Computed values

Compound, Symmetry, Case, Functional, Remark, Result
orthorhombic HfSnO4, Cmmm, -, MACE-MPA-0+D3(BJ) (machine-learned potential), -, volume 12.5 Å³/atom
(001) orthorhombic TiPtSi surface, Pnma, d_slab = 3.7 Å, PW91, -, electron work function 3.62 eV
tetragonal WGe2 (tungsten digermanide), I4/mmm, "(001) slab, d_slab = 16.4 Å", DFT (r2SCAN), doubtful: it includes the strain energy of another functional's geometry, surface energy per unit area 1.68 J m-2
MgIn2Se4, R-3m, "neutral In interstitial, 28-atom cell, from the pure elements", DFT (LDA), doubtful: it includes the strain energy of another functional's geometry, E_f 0.88 eV
monoclinic GaAl6As7, Cm, "neutral Ga-on-Al antisite defect (site 2 of 6), 42-atom supercell, referenced to the pure elements", DFT (PBE), -, E_f 0.30 eV
(11-20) CuPt-type GaAs0.5Sb0.5 surface, -, d_slab = 10.4 Å, r2SCAN+SOC, -, electron affinity (EA) 4.16 eV
SrPbTi2O6, Pmm2, "neutral O vacancy (site 1 of 4), 30-atom cell, from the pure elements", DFT (PBEsol), doubtful: it includes the strain energy of another functional's geometry, E_f 5.77 eV
monoclinic GaAl2BAs4, Cm, "neutral Al vacancy (site 2 of 2), cell size N_atoms = 32", DFT (PBEsol), -, maximum site-projected spin moment 0.181 Bohr magnetons